When the (10-10) surface of 2H-SiC in P63mc (13.3 Å film, hydrogen-capped) is calculated with WC, the conduction band minimum below the vacuum level is 2.41 eV.
When a free-standing 2D crystal of 2H-WTe₂ (3 layers) is calculated with rVV10, the conduction band minimum below the vacuum level is 3.84 eV.
We ran LDA on the (112̄0) surface plane of ordered Mg₀.₂₅Zn₀.₇₅O in R3m, no. 160 (8.1 Å film) and found that its conduction band minimum below the vacuum level is 4.55 eV.
We ran HSE06@PBE on the (110) surface plane of beta-Ga₂O₃ (9.0 Å film) and found that its conduction band minimum below the vacuum level is 4.76 eV. In the lab, Ga2O3 (C2/m) shows an electron affinity of 4 eV.
We ran revPBE on the (0001) surface plane of corundum-type In₂O₃ in R3̄c, no. 167 (7.4 Å film) and found that its conduction band minimum below the vacuum level is 4.62 eV. In experiments on In2O3 (Ia-3), the electron affinity is 4.5 eV.
We ran GGA-PBEsol on a (110) slab of ZnSnSb₂ (about 9 Å thick) and found that its conduction band minimum below the vacuum level is 4.48 eV.
When a free-standing 2D crystal of MoS₂ is calculated with HSE03, the conduction band minimum below the vacuum level is 4.28 eV.
We ran HSE06@PBE on a free-standing 2D crystal of SnS₂ and found that its conduction band minimum below the vacuum level is 4.89 eV.
When the (001) surface plane of ramsdellite MnO₂ in Pnma, no. 62 (9.3 Å film) is calculated with GGA-PBEsol (remark: not the ground state), the conduction band minimum below the vacuum level is 6.16 eV. When MnO2 (β, P42/mnm) is measured, the electron affinity is 5.29 eV (pyrolytic, high vacuum after heat treatment).
When the (11-20) surface of SnGe in R-3m (8.8 Å film, hydrogen-capped) is calculated with GGA-PBE, the conduction band minimum below the vacuum level is 4.29 eV.
We ran GGA-PBE on the (101̄0) surface plane of ordered Ge₀.₇₅Si₀.₂₅ in P6₃mc, no. 186 (10.3 Å film, hydrogen-capped) and found that its conduction band minimum below the vacuum level is 3.64 eV.
When a free-standing 2D crystal of As₂Se₃ in P2₁/c, no. 14 (1 layer) is calculated with r2SCAN+rVV10, the conduction band minimum below the vacuum level is 3.80 eV.
When the (110) surface plane of Na₂PS₃ in C2/m, no. 12 (16.7 Å film) is calculated with LAK, the conduction band minimum below the vacuum level is 1.86 eV.
We ran vdW-DF-C09 on a sheet of InS in P63/mmc (2 layers) and found that its conduction band minimum below the vacuum level is 4.64 eV.
When the (101̄0) surface plane of wurtzite BeO in P6₃mc, no. 186 (7.0 Å film) is calculated with AM05, the conduction band minimum below the vacuum level is 1.33 eV. In experiments on BeO (P63mc), the electron affinity is 1.5 eV.
We ran GGA-PBEsol on the (100) surface plane of Ga₃P₂As in I4̄m2, no. 119 (7.8 Å film) and found that its conduction band minimum below the vacuum level is 4.17 eV.
We ran HSE06@PBE on a sheet of BN in P-6m2 (2 layers) (remark: doubtful) and found that its conduction band minimum below the vacuum level is 0.96 eV. In the lab, BN (cubic, F-43m) shows an electron affinity of -0.3 eV.
We ran HSE06@PBE on a sheet of PdSeO3 in P21/m (1 layer) and found that its conduction band minimum below the vacuum level is 3.75 eV.
We ran GGA-PBEsol on the (001) surface of CsI in Fm-3m (11.4 Å film) and found that its conduction band minimum below the vacuum level is 1.53 eV. In the lab, CsI (Pm-3m) shows an electron affinity of 0.1 eV.
We ran GGA-PBEsol on the (110) surface plane of tetragonal SiS₂ (7.8 Å film) and found that its conduction band minimum below the vacuum level is 4.43 eV.
We ran PW91 on the (010) surface of SnGe2Te3 in Cm (4.3 Å film) and found that its conduction band minimum below the vacuum level is 3.97 eV.
We ran r2SCAN+D3(BJ) on a sheet of Bi3SbTe6 in Pm (1 layer) and found that its conduction band minimum below the vacuum level is 4.18 eV.
When the (110) surface of Cs2SnBr2I4 in Imm2 (13.7 Å film) is calculated with HSE06@PBE, the conduction band minimum below the vacuum level is 4.96 eV.
When a free-standing 2D crystal of ordered Sb₂Se₁.₅Te₁.₅ in Pm, no. 6 (2 layers) is calculated with r2SCAN+D4 (remark: doubtful), the conduction band minimum below the vacuum level is 4.12 eV.